DFT results

breaking of the Si-N bond by NH2O⁻(aq) in SiN_x modeled as the cluster Si(NHSiH3)3-NH2, 3 further explicit waters, etchant at 1 mol/L, associative path
functional: ωB97M-V/SMD//B3LYP-D4
remark: this method missed its lab check
electronic energy of TS1 (Si–O bond formation and H transfer) relative to the separated reactants: -9.2 kJ/mol
electronic energy of the first intermediate (adduct) relative to the separated reactants: -53.5 kJ/mol
ΔE_elec of the H-transfer transition state TS2 vs. separated reactants: -34.1 kJ/mol
relative electronic energy of the second intermediate (adduct, separated reactants set to zero): -74.6 kJ/mol

Ge–O bond cleavage by H3PO4 in the germanium silicate cluster model GeF3-OSi(OH)3 in aqueous solution, 3 further explicit waters, etchant at 1 mol/L, associative path
functional: ωB97M-V/SMD//B3LYP-D4
remark: this method missed its lab check; no saddle was found, so a constrained structure stands in for it
electronic energy of the Ge–O bond-forming first transition state with respect to the separated reactants: -51.3 kJ/mol

the aqueous cleavage of the W-O bond of WO2(OH)-OWO2OH (a cluster model of WO3) by HF2⁻ with NH4⁺, 3 further explicit waters, etchant at 1 mol/L, its parts already together, a path on which the metal first binds the new group
functional: ωB97M-V/SMD//B3LYP-D4
remark: this method missed its lab check; includes the metal's uptake of water; the metal may hold too few waters; forms with a further bridge, which can be much lower, were left out
electronic energy of TS1 (W–F bond formation and H transfer) relative to the separated reactants: -122.3 kJ/mol
relative electronic energy of IM1 with the bond uncleaved and a new non-water group on the metal center (separated reactants as zero): -169.1 kJ/mol
TS2 electronic energy relative to separated reactants (W-F bond forming, H transfer): -125.3 kJ/mol
ΔE_elec (separated reactants → Int2, bond intact, new metal-bound group other than H2O): -199.2 kJ/mol
electronic energy of the product complex relative to the isolated reactants: -157.4 kJ/mol